DFT results

Calculations on Li2HgSnSSe3 [Cm] with PET-OMAD-S (machine-learned potential) yield a GH of 12.65 GPa, a modulus of elasticity (Hill average) of 33.80 GPa, a Poisson's ratio (Hill) of 0.336, a polycrystalline P-wave velocity of 3.187 km s⁻¹, a polycrystalline shear wave velocity of 1.583 km s⁻¹ and a θD^el of 181.4 K.
Calculations on Mg3Cu6Al2Ga [C2/m] with PET-OMAD-S (machine-learned potential) yield a GH of 34.30 GPa, a modulus of elasticity (Hill average) of 91.44 GPa, a highest zone-center phonon frequency of the computed cell of 325.2 1/cm, an E_mix (ref. MgCu2Ga and MgCu2Al, both P4/mmm) of 4.012 meV/atom, a Poisson's ratio (Hill) of 0.333 and a polycrystalline P-wave velocity of 4.862 km s⁻¹.
Calculations on Ba4O3 [P-43m] with DFT (PBEsol) yield a GH of 9.92 GPa, a modulus of elasticity (Hill average) of 27.19 GPa, a c11 of 43.79 GPa, a c12 of 30.86 GPa, a c44 of 13.21 GPa and a Poisson's ratio (Hill) of 0.371.
Calculations on In2BiSbS2 [Cm] with rVV10 yield a GH of 8.93 GPa, a modulus of elasticity (Hill average) of 23.18 GPa and a Poisson's ratio (Hill) of 0.298.
Calculations on Ba2IrZnN [P4/mmm] with SevenNet-l3i5 (machine-learned potential) yield a GH of 29.09 GPa, a modulus of elasticity (Hill average) of 75.09 GPa, a c11 of 76.41 GPa, a c12 of 7.79 GPa, a c13 of 48.20 GPa and a c33 of 336.1 GPa.
With PET-OMat-S (machine-learned potential), we obtain for Cu2HgPbS4 [I-42m] a GH of 19.88 GPa, a modulus of elasticity (Hill average) of 53.56 GPa, a c11 of 74.27 GPa, a c12 of 48.83 GPa, a c13 of 51.26 GPa and a c33 of 73.98 GPa.
Calculations on Li2PdAl [F-43m] with PET-OMAD-S (machine-learned potential) yield a GH of 30.48 GPa, a modulus of elasticity (Hill average) of 79.94 GPa, a c11 of 91.57 GPa, a c12 of 60.21 GPa, a c44 of 47.45 GPa and a Poisson's ratio (Hill) of 0.311.
Calculations on ZrRu2Ge [P4/mmm] with GAM yield a GH of 117.7 GPa, a modulus of elasticity (Hill average) of 294.6 GPa, a c11 of 331.8 GPa, a c12 of 118.4 GPa, a c13 of 139.0 GPa and a c33 of 320.1 GPa.
Calculations on Hg2AgAlTe4 [I-42m] with DFT (PBEsol) yield a GH of 15.81 GPa, a modulus of elasticity (Hill average) of 42.51 GPa, a c11 of 59.20 GPa, a c12 of 39.13 GPa, a c13 of 39.41 GPa and a c33 of 56.46 GPa.
With SevenNet-l3i5 (machine-learned potential), we obtain for HfZrTi2Nb2N6 [Amm2] a GH of 109.4 GPa, a modulus of elasticity (Hill average) of 289.1 GPa, a highest zone-center phonon frequency of the computed cell of 547.3 1/cm, a Poisson's ratio (Hill) of 0.322, a polycrystalline P-wave velocity of 7.201 km s⁻¹ and a polycrystalline shear wave velocity of 3.693 km s⁻¹.
Calculations on EuGe2-type BaSi2 (pressure: 2 GPa) with PET-OMAD-S (machine-learned potential) yield a GH of 36.87 GPa, a modulus of elasticity (Hill average) of 92.14 GPa, a c11 of 118.1 GPa, a c12 of 41.20 GPa, a c13 of 42.62 GPa and a c33 of 74.95 GPa.
Calculations on TiAl [Pnma] with PET-OMAD-S (machine-learned potential) yield a GH of 67.94 GPa, a modulus of elasticity (Hill average) of 168.6 GPa, a total energy with respect to the P4/mmm structure of 40.60 meV/atom, a Poisson's ratio (Hill) of 0.241, a polycrystalline P-wave velocity of 7.128 km s⁻¹ and a polycrystalline shear wave velocity of 4.165 km s⁻¹. In experiments on TiAl (P4/mmm), the Young's modulus is 175.6 GPa. In experiments on TiAl (γ, P4/mmm), the shear modulus is 70.1 GPa and the Poisson's ratio is 0.238.
With MACE-MPA-0 (machine-learned potential), we obtain for LiScAgAl [F-43m] a GH of 38.58 GPa, a modulus of elasticity (Hill average) of 97.83 GPa, a c11 of 95.94 GPa, a c12 of 57.48 GPa, a c44 of 61.28 GPa and a Poisson's ratio (Hill) of 0.268.
With MACE-MPA-0+D3(BJ) (machine-learned potential), we obtain for K2BaMo2O8 [R-3m] a GH of 13.81 GPa, a modulus of elasticity (Hill average) of 36.68 GPa, a c11 of 45.63 GPa, a c12 of 24.61 GPa, a c13 of 26.57 GPa and a c33 of 84.85 GPa.
Calculations on MgCdZn2O4 [Pmm2] with DFT (PBEsol) yield a GH of 33.32 GPa, a modulus of elasticity (Hill average) of 91.86 GPa, a Poisson's ratio (Hill) of 0.379, a polycrystalline P-wave velocity of 5.618 km s⁻¹ and a polycrystalline shear wave velocity of 2.483 km s⁻¹.
With PET-OMat-S (machine-learned potential), we obtain for LaRu2Sb2 [I4/mmm] a GH of 43.62 GPa, a modulus of elasticity (Hill average) of 114.2 GPa, a c11 of 160.5 GPa, a c12 of 90.85 GPa, a c13 of 63.78 GPa and a c33 of 148.0 GPa.
With SevenNet-l3i5 (machine-learned potential), we obtain for Rb5AuO2Te [P4/mmm] a GH of 8.23 GPa, a modulus of elasticity (Hill average) of 21.67 GPa, a c11 of 33.98 GPa, a c12 of 8.10 GPa, a c13 of 12.15 GPa and a c33 of 47.87 GPa.
With DFT (PBEsol), we obtain for YPbO2Cl [I4mm] a GH of 16.62 GPa, a modulus of elasticity (Hill average) of 43.65 GPa, a c11 of 120.6 GPa, a c12 of 51.98 GPa and a c13 of 19.95 GPa.
With PET-MAD-S 1.6 (machine-learned potential), we obtain for Au2CdSiS4 [Pmn21] a GH of 12.54 GPa, a modulus of elasticity (Hill average) of 32.66 GPa, a Poisson's ratio (Hill) of 0.302, a polycrystalline P-wave velocity of 2.686 km s⁻¹, a polycrystalline shear wave velocity of 1.431 km s⁻¹ and a θD^el of 168.7 K.
Calculations on YTi2Rh3 [P4/mmm] with PET-OMat-S (machine-learned potential) yield a GH of 46.62 GPa, a modulus of elasticity (Hill average) of 125.8 GPa, a c11 of 191.8 GPa, a c12 of 108.5 GPa, a c13 of 108.2 GPa and a c33 of 224.2 GPa.
With PET-OMat-S (machine-learned potential), we obtain for NbW3CN3 [Pmm2] a GH of 201.3 GPa, a modulus of elasticity (Hill average) of 508.5 GPa, a Poisson's ratio (Hill) of 0.263, a polycrystalline P-wave velocity of 6.763 km s⁻¹, a polycrystalline shear wave velocity of 3.834 km s⁻¹ and a θD^el of 578.0 K.
With PET-OMAD-S (machine-learned potential), we obtain for Ti2GeN [R-3m] a GH of 44.76 GPa, a modulus of elasticity (Hill average) of 122.9 GPa, a c11 of 235.5 GPa, a c12 of 106.1 GPa, a c13 of 125.9 GPa and a c33 of 272.5 GPa.
With PET-MAD-S 1.6 (machine-learned potential), we obtain for Zn2Sn [Fm-3m] a GH of 10.40 GPa, a modulus of elasticity (Hill average) of 29.47 GPa, a c11 of 65.63 GPa, a c12 of 55.47 GPa, a c44 of 16.74 GPa and a Poisson's ratio (Hill) of 0.416.
Calculations on Ag2HgSnSTe3 [Cm] with SG4 yield a GH of 12.48 GPa, a modulus of elasticity (Hill average) of 33.86 GPa, a Poisson's ratio (Hill) of 0.356, a polycrystalline P-wave velocity of 2.925 km s⁻¹, a polycrystalline shear wave velocity of 1.382 km s⁻¹ and a θD^el of 148.8 K.